Simulation summary

| formula | space group | system | method | result |
|---|---|---|---|---|
| HgZn3Te4 | Amm2 | -3% uniaxial strain along [010] | PET-MAD-S 1.6 (machine-learned potential) | strain energy E$_s$ 4.935 meV atom⁻¹; axial stress under uniaxial loading (tensile positive) -1.740 GPa |
| W$_2$MoSi$_6$ | #21 | under biaxial strain of +2.4% in the (001) plane | DFT-PBE | strain energy E$_s$ 18.07 meV atom⁻¹; average of the two in-plane principal stresses (tension taken as positive) 8.536 GPa |
| ordered InP$_{0.75}$As$_{0.25}$ | #160 | +2% equibiaxial strain in (0001), other strain components zero | PBE+D3(BJ) | strain energy E$_s$ 9.446 meV atom⁻¹; average of the two in-plane principal stresses (tension taken as positive) 2.708 GPa |
| stannite Cu$_2$CdSnSe$_4$ | - | under biaxial strain of -1.6% in the (001) plane | DFT-r2SCAN | strain energy E$_s$ 2.529 meV atom⁻¹; average of the two in-plane principal stresses (tension taken as positive) -1.052 GPa |
| MgCdZn$_2$Si$_2$O$_8$ | #5 | -1.5% equibiaxial strain in (010), other strain components zero | MACE-MPA-0 (machine-learned potential) | strain energy E$_s$ 4.638 meV atom⁻¹; average of the two in-plane principal stresses (tension taken as positive) -4.082 GPa |
| TiSiO$_4$ | #109 | under biaxial strain of +1.5% in the (100) plane | rigid-ion Morse (force field) | strain energy E$_s$ 7.160 meV atom⁻¹; average of the two in-plane principal stresses (tension taken as positive) 7.902 GPa |
| Hf$_2$ZrTiO$_8$ | #111 | under biaxial strain of -0.75% in the (001) plane | PET-OMat-S (machine-learned potential) | strain energy E$_s$ 1.552 meV atom⁻¹; average of the two in-plane principal stresses (tension taken as positive) -3.099 GPa |
| RuIr$_3$O$_8$ | #148 | under biaxial strain of -0.8% in the (0001) plane | AM05 | strain energy E$_s$ 2.580 meV atom⁻¹; average of the two in-plane principal stresses (tension taken as positive) -5.122 GPa |